Calculated properties

r²SCAN run on AlZnPd₁₄ (space group P4/mmm, no. 123) finished: interband ε2 (3 eV) = 10, interband ε2 (5 eV) = 5.2
r²SCAN run on Mo₂WNb (space group P4/mmm, no. 123) finished: interband ε2 (3 eV) = 22, interband ε2 (5 eV) = 21